DFT results

r2SCAN+rVV10 run on hydroxylated α-cristobalite SiO₂(101) (single silanols, 4.9 OH/nm²), band of the wag of SiH2 bonded to two O (mixed with the Si-O stretch of OH bonded to Si; one mode per cell) at the reacting site after the step O-SiH2I* + H2O → O-SiH2(OH)* + HI (earlier: SiH2I2 binds at O-H and loses I as HI), 1.6 nm² cell (remark: the product may have lower forms) finished: band composition (share of the assigned motion) = 52 %